formula	space group	case	theory	remark	result
low-density amorphous InGaZnO4 (4.75 g/cm³)	-	O atom (bonded to 1 In, 2 Ga and 1 Zn; 3.12 Å from the defect) at an O vacancy holding one H (charge +1; as H on metal; the missing O was bonded to 1 In, 1 Ga and 2 Zn; nearest metals Zn at 1.7 Å, Zn at 1.9 Å, Ga at 2.2 Å, In at 2.5 Å and Zn at 3.1 Å)	DFT (r2SCAN)	such values missed their lab check; a learned potential made the glass	C_Q (e²qQ/h) of ¹⁷O -3.49 MHz; asymmetry ηQ of the quadrupole coupling tensor 0.56
quartz (silicon(IV) oxide)	P3221	interstitial Li atom, charge 0, spin 1/2, about C1 symmetry, nucleus: O with 2 Si at 1.61 to 1.63 Å, 3.29 Å from the atom with the most spin	PBEsol on HSE06 geometries	this charge is never the stable one; its structure isn't quite that of the measured centre	a_iso(¹⁷O) -19.4 MHz; ¹⁷O dipolar hyperfine coupling T (A∥ = a_iso + 2T) -1.95 MHz; oxygen-17 quadrupole coupling constant (QCC) -5.25 MHz; local spin population from Voronoi analysis 0.028 electrons